DFT results

Task: estimate the optPBE-vdW result for Ag2GeSbS4 (space group Pmn21) (remark: doubtful: it includes the strain energy of another functional's geometry).
Answer: formation energy -0.23 eV per atom

Q: What does PET-OMAD-S (machine-learned potential) give for Nb4Ru (space group R-3m, rhombohedral)?
A: The formation energy is -0.15 eV per atom.

Q: What does PBEsol give for ZrAuAl2 (space group Cmcm, orthorhombic)?
A: The formation energy is -0.57 eV per atom.

Q: What does HSE06 give for tetragonal yttrium niobate (space group I41/a, tetragonal)?
A: The formation energy is -3.37 eV per atom.

Q: What does r²SCAN give for ordered Ga0.4Al0.6As (space group Cm, monoclinic)?
A: The formation energy is -0.56 eV per atom.

Task: estimate the SCAN result for V2SeS (space group Pmc21) (remark: doubtful: it includes the strain energy of another functional's geometry).
Answer: formation energy -0.81 eV per atom

Task: estimate the WC result for LaYLu2O6 (space group Pmn21) (remark: doubtful: it includes the strain energy of another functional's geometry).
Answer: formation energy -3.65 eV per atom

Q: What does r2SCAN+SOC give for Zr3Ti3SiAs2 (space group P-62m, hexagonal) (remark: doubtful: it includes the strain energy of another functional's geometry)?
A: The formation energy is -1.06 eV per atom.

Q: What does r²SCAN give for HfW2TiO8 (space group Immm)?
A: The formation energy is -2.78 eV per atom.

Q: What does SevenNet-0 (machine-learned potential) give for YPd2Si2 (space group I4/mmm, tetragonal)?
A: The formation energy is -0.96 eV per atom.

Q: What does r2SCAN+D3(BJ) give for a 2D sheet of Zr2TaS6 (space group C2/m, monoclinic) (1-layer)?
A: The formation energy is -1.56 eV per atom.

Task: estimate the r²SCAN result for BaAg2Bi2 (space group P4/nmm, tetragonal).
Answer: formation energy -0.47 eV per atom

Task: estimate the PET-OMAD-S (machine-learned potential) result for InAlTe3 (space group Cc, monoclinic).
Answer: formation energy -0.32 eV per atom

Task: estimate the rVV10 result for Nb2WS5Se (space group Cm).
Answer: formation energy -1.01 eV per atom

Task: estimate the LDA result for Ti3C2N (space group Immm, orthorhombic) (remark: doubtful: it includes the strain energy of another functional's geometry).
Answer: formation energy -1.38 eV per atom

Task: estimate the r2SCAN+rVV10 result for Hf6Zn7 (space group R-3m, rhombohedral) (remark: doubtful: it includes the strain energy of another functional's geometry).
Answer: formation energy -0.24 eV per atom

Task: estimate the r2SCAN+rVV10 result for SnTe5 (space group Cmcm, orthorhombic).
Answer: formation energy 0.08 eV per atom

Q: What does WC give for orthorhombic CaGe2O5 (remark: doubtful: it includes the strain energy of another functional's geometry)?
A: The formation energy is -2.16 eV per atom.

Task: estimate the rVV10 result for SbAt3 (space group R-3, rhombohedral).
Answer: formation energy -0.42 eV per atom

Task: estimate the MS-B86bl result for tantalum arsenide (space group Cmcm, orthorhombic) (remark: doubtful: it includes the strain energy of another functional's geometry).
Answer: formation energy -0.50 eV per atom

Q: What does HSE06 give for Ir4Pt4Cu3Ni3 (space group P1) (remark: doubtful: it includes the strain energy of another functional's geometry)?
A: The formation energy is 0.07 eV per atom.

Q: What does PBEsol give for V2Ru (space group Cmcm, orthorhombic)?
A: The formation energy is -0.31 eV per atom.

Q: What does SOGGA give for a sheet of Mo3Re2S7Te3 (space group Cm) (1 layer) (remark: doubtful: it includes the strain energy of another functional's geometry)?
A: The formation energy is -0.54 eV per atom.

Task: estimate the PBEsol result for TiIr2In (space group P4/mmm).
Answer: formation energy -0.54 eV per atom

Task: estimate the PBEsol result for LiRhS2 (space group P-3m1, trigonal).
Answer: formation energy -0.87 eV per atom

Task: estimate the PET-OMat-S (machine-learned potential) result for Sr2Pt2Sb3As (space group Amm2, orthorhombic).
Answer: formation energy -0.76 eV per atom

Q: What does PET-OMat-S (machine-learned potential) give for a sheet of Hf2TaSSe5 (space group Cm) (1 layer) (remark: doubtful: it includes the strain energy of another functional's geometry)?
A: The formation energy is -1.18 eV per atom.

Task: estimate the r²SCAN result for RuN2 (space group Pnnm) (remark: doubtful).
Answer: formation energy 0.26 eV per atom

Q: What does r²SCAN give for RbKCaH4 (space group I4mm, tetragonal)?
A: The formation energy is -0.43 eV per atom.

Q: What does r²SCAN give for Ba4SrCa3Bi4 (space group I-42m, tetragonal)?
A: The formation energy is -0.89 eV per atom.

Task: estimate the PET-OMat-S (machine-learned potential) result for RbKCdSi (space group Amm2, orthorhombic).
Answer: formation energy -0.01 eV per atom

Q: What does TM give for osmium disilicide (space group Cmce, orthorhombic) (remark: doubtful: it includes the strain energy of another functional's geometry)?
A: The formation energy is -0.54 eV per atom.
Experiment gives it a formation enthalpy of -24.6 kcal/mol (298 K).